[DFT (PBEsol)] Nb2TaN3 (space group Cm, monoclinic), under biaxial strain of -2.4% in the (001) plane: density of states within about 0.2 eV of the Fermi level = 0.090 states/eV per atom, energy relative to the unstrained cell = 30.20 meV/atom, mean in-plane stress, positive in tension = -19.50 GPa